DFT results

Pd3Pb3Bi4 (Cmcm) by DFT (r2SCAN) => ρ_calc 11.07 g/cm³, decomposition energy ΔE_d (compound minus competing phases) 34 meV atom⁻¹, atomisation energy per atom 3.15 eV/atom, D(E_F) 0.50 per eV per atom
FrLuO2 (R-3m) by r²SCAN+rVV10 => ρ_calc 9.82 g/cm³, decomposition energy ΔE_d (compound minus competing phases) 43 meV atom⁻¹
rocksalt ThC (Fm-3m) by DFT (r2SCAN) => ρ_calc 10.51 g/cm³, atomisation energy per atom 7.19 eV/atom, D(E_F) 0.395 per eV per atom [lab value: density 10.67 g/cm³ (cubic, theoretical), cohesive energy 7.35 eV per atom (cubic, atomization energy from thermochemical data at 298 K)]
Ag2GeO3 (P212121) by DFT (r2SCAN) => ρ_calc 6.50 g/cm³, decomposition energy ΔE_d (compound minus competing phases) 15 meV atom⁻¹, atomisation energy per atom 4.00 eV/atom